Calculated properties

Calculations on MgVN2 [No. 194] (constrained to the MgMoN2 lattice) with MS2 yield an average DOS within approximately ±0.2 eV of the Fermi level of 0.149 states/eV per atom, a spin polarization near E_F of -67.25 % and a maximum site-projected spin moment of 0.932 μB.

With HSE, we obtain for CaIn2SiO6 [No. 9] a calculated minimum vertical band gap of 3.790 eV.

With CAM-B3LYP, we obtain for C10ZnMn2O10 [No. 2] a calculated minimum vertical band gap of 7.231 eV.

Calculations on CuO [No. 131] ((110)-plane biaxial strain: +2.25%) with r²SCAN yield a unit-cell edge length a of 2.872 Å, a cell length c of 5.251 Å, a volumetric mass density of 6.111 g cm⁻³, a mean nearest-neighbor separation of 1.946 Å, a d_min(Cu–first shell) of 1.946 Å and a d_max from Cu to its first coordination shell of 1.946 Å. In the lab, unstrained CuO (monoclinic, C2/c) shows a density of 6.4 g/cm³ (298 K).

With M05-2X, we obtain for MgBeZn2Se4 [No. 121] a calculated bandgap energy of 5.62 eV.

With PET-MAD-S 1.6 (machine-learned potential), we obtain for In2PAs [P4/mmm] (remark: without LO-TO splitting) a highest phonon wavenumber at q = 0 (without LO–TO splitting) of 212 cm-1.

Calculations on Al4BAs4Sb [R3m] with MACE-MPA-0 (machine-learned potential) yield a cell volume per atom of 22.7 Å3/atom.

With PBE+U, we obtain for Ba2LaCo3O7 [No. 1] a maximum site-projected spin moment of 2.560 μB.

With HSE, we obtain for Sr2SiO4 [No. 139] a calculated bandgap energy of 5.79 eV.

Calculations on Pt5CuZn4 [No. 123] with PET-OMat-S (machine-learned potential) yield a cell volume per atom of 14.4 Å3/atom.

Calculations on KAlSeS [No. 5] with HSE yield a unit-cell edge length a of 8.159 Å, a length of lattice vector b of 11.10 Å, a cell length c of 5.954 Å, a volumetric mass density of 2.503 g cm⁻³ and a mean nearest-neighbor separation of 2.553 Å.

With r²SCAN, we obtain for Ca3In2Ge4 [C2/m] a formation enthalpy of -0.50 eV/atom.

Calculations on Bi2S2Se [Pnnm] with TASK (remark: doubtful) yield a conduction-band effective mass of 0.21 m_0.

Calculations on SrV2O5 [No. 59] with r²SCAN (remark: doubtful) yield a hole effective mass (harmonic mean over directions) of 7.849 m_0.

With r2SCAN+D4, we obtain for CB4Cl6O [No. 160] (external pressure of 0.5 GPa) (remark: doubtful) a conduction-band effective mass of 2.09 m_0.

Calculations on Ag2HfWO6 [Fm-3m] with GW (G₀W₀@HSE06) yield a calculated minimum vertical band gap of 3.115 eV.

Calculations on InBi [No. 129] ((100) in-plane biaxial strain of +4.5%, no out-of-plane cell relaxation) with WC yield an average DOS within approximately ±0.2 eV of the Fermi level of 0.311 states/eV per atom.

Calculations on Sc3Pd2Al4 [P-6] (on the lattice of Sc3Pd2In4) with rMS-RPBEl yield an average DOS within approximately ±0.2 eV of the Fermi level of 0.389 states/eV per atom.

With r2SCAN+SOC, we obtain for CaAgZnSi2 [No. 22] (atomic ordering with F222 symmetry) a cell volume per atom of 18.4 Å3/atom.

Calculations on CdCr2TiO6 [No. 146] with GGA-PBEsol yield a bulk modulus B of 201 GPa.

Calculations on Cs2KYBr6 [Fm-3m] (+3.6% biaxial strain in the (001) plane, other dimensions held) with r²SCAN (remark: doubtful) yield a hole effective mass (harmonic mean over directions) of 2.039 m_0.

With r²SCAN, we obtain for BaAg2SiO3Se [No. 35] a cell volume per atom of 17.9 Å3/atom.

With r²SCAN, we obtain for InB4Sb5 [No. 44] a formation enthalpy of 0.36 eV/atom.

Calculations on Zr3TaC2 [No. 12] with DFT-LDA yield an average DOS within approximately ±0.4 eV of the Fermi level of 0.589 states/eV per atom.